Calculated properties

Q: What does PET-MAD-S 1.6 (machine-learned potential) give for GaIn4PSb4 (R3m, no. 160)?
A: The lowest optical phonon frequency at Γ (imaginary shown as negative) is 27.59 1/cm.